formula & symmetry & functional & site moments (Pu) [μB] \\
\hline
PuHgCsS$_{3}$ & Cmcm & r2SCAN+rVV10 & 4.77 \\